1. CaF2 [Fm-3m], cleavage on the (100) plane, fluorite-type structure: r²SCAN (remark: this method missed its lab check; may depend on the slab's thickness; leaves out plastic flow and lattice trapping) Griffith fracture toughness K_Ic (min. over crack front orientations) 0.494 MPa m^0.5, ideally brittle (Griffith) mode I toughness, maximised over crack front orientation 0.498 MPa m^0.5